Simulation summary

* B diffusion along the Σ19 (116)[1-10] symmetric tilt grain boundary in bcc W: r²SCAN (remark: this method missed its lab check; may depend on the cell's width) activation energy for migration of interstitial B along [33-1] 3.86 eV
* B diffusion along the coherent interface of Rh(111) with Ru(0001), matched at 1:1 surface cells, rotated by 0°, Ru strained by -0.6% and -0.6%: PBEsol (remark: the same calculation in r2SCAN missed its lab check; an idealized interface) activation energy for migration of interstitial B along [-101] 2.24 eV, activation energy for migration of interstitial B along [1-21] 2.24 eV